- trigonal Sr3AsP (P3m1, trigonal): HSE06 (remark: doubtful: it includes the strain energy of another functional's geometry) mixing enthalpy with respect to P-3m1 Sr3P2 and P-3m1 Sr3As2 2.620 meV atom⁻¹